1. amorphous InGaZnO₄ quenched at 270 K/ps, Ga atom (bonded to 4 O; 3.14 Å from the defect) at an O vacancy holding one H (charge +1; as H on metal; the missing O was bonded to 1 In, 1 Ga and 2 Zn; nearest metals Zn at 1.6 Å, In at 2.2 Å, Zn at 2.6 Å, Ga at 3.1 Å and In at 3.4 Å): DFT-r2SCAN (remark: such values missed their lab check; a learned potential made the glass; includes a lasting rearrangement of the glass) ⁷¹Ga C_Q -23.6 MHz, EFG asymmetry parameter η 0.43